- monoclinic Bi$_5$O$_2$S$_5$ (C2/m): r²SCAN states at the Fermi level 0.22 per eV per atom
- monoclinic GaZn$_4$Sr$_2$ (P2$_1$/m): r²SCAN states at the Fermi level 0.43 per eV per atom